First-principles data

| Crystal | System | Theory | Remark | Total energy of the O–H configuration with two electrons trapped nearby minus that of the hydride, both at charge -1 [eV] |
|---|---|---|---|---|
| a-In-Ga-Zn-O (In:Ga:Zn = 3:1:1) containing an H_i defect | mean over sites | HISS | a learned potential made the glass; not checked against measurements; some of its traps are shallow in r2SCAN, and may ionise in a larger cell | -0.24 |
| interstitial H in amorphous In-Ga oxide (In:Ga = 1:1) | mean over sites | HSE06 (relaxed in HSE06) | a learned potential made the glass; not checked against measurements; some of its traps are shallow in r2SCAN, and may ionise in a larger cell | -0.42 |
| interstitial H in non-crystalline In-Zn oxide of metal ratio In:Zn = 1:1 | mean over sites | DD-PBE0 | a learned potential made the glass; not checked against measurements; some of its traps are shallow in r2SCAN, and may ionise in a larger cell | -0.46 |
| a-In-Ga-Zn-O (In:Ga:Zn = 5:1:6) containing an H_i defect | mean over sites | HSE06 (relaxed in HSE06) | a learned potential made the glass; not checked against measurements; some of its traps are shallow in r2SCAN, and may ionise in a larger cell | -0.50 |
| interstitial H in non-crystalline In-Ga oxide of metal ratio In:Ga = 3:1 | mean over sites | HSE | a learned potential made the glass; not checked against measurements; some of its traps are shallow in r2SCAN, and may ionise in a larger cell | -0.52 |
| interstitial H in non-crystalline In-Zn oxide of metal ratio In:Zn = 1:5 | mean over sites | HSE | a learned potential made the glass; not checked against measurements; some of its traps are shallow in r2SCAN, and may ionise in a larger cell | -0.19 |
| a-In-Ga-Zn-O (In:Ga:Zn = 10:1:1) containing an H_i defect | mean over sites | r²SCAN | a learned potential made the glass; not checked against measurements; some of its traps are shallow in r2SCAN, and may ionise in a larger cell | -0.35 |
| interstitial H in non-crystalline Ga-Zn oxide of metal ratio Ga:Zn = 1:5 | mean over sites | HISS | a learned potential made the glass; not checked against measurements; some of its traps are shallow in r2SCAN, and may ionise in a larger cell | 0.15 |